ZrTi4Fe5 (P4/mmm) | r2SCAN | net magnetization 0.26 T | Fermi-level spin polarization -20 %
CuTaTe2 (P21/m) | r2SCAN | interband imaginary permittivity ε″ at 3 eV 13 | interband imaginary permittivity ε″ at 5 eV 12
tetragonal thorium diarsenide | r2SCAN | dip position in the reflection spectrum 530 nm | reflectance at the dip 32 %
InSn5 (Cmmm, no. 65) | r2SCAN | average net Bader charge per In atom 0.13 e | average net Bader charge per Sn atom -0.03 e